Calculated properties

r²SCAN+rVV10 gives Ta_5/α-Al2O3(0001) (clean surface) (lowest flat-lying form) (remark: the flat form isn't level) a minimum intra-cluster Ta-Ta bond length of 2.46 Å, a shortest bond length to surface O of 2.12 Å, a μ_spin(cluster), Hirshfeld of 1.4 Bohr magnetons and a cluster–support adhesion energy, E_adh (gas-phase cluster fixed in the adsorbed geometry as reference, positive for binding) of 10.28 eV. r²SCAN+rVV10 predicts that Ta 2-atom cluster supported on TiN(111) with a complete NH layer occupying the next layer of N sites (lowest form found, including any reaction with the surface) (remark: it reacts with the surface, and a lower structure may well be missing; an idealized termination) has a minimum intra-cluster Ta-Ta bond length of 2.85 Å, a shortest bond length to surface H of 1.84 Å, a Q_Bader of the cluster of 3.79 e, a μ_spin(cluster), Hirshfeld of 0.4 Bohr magnetons and a cluster–support adhesion energy, E_adh (gas-phase cluster fixed in the adsorbed geometry as reference, positive for binding) of 13.09 eV.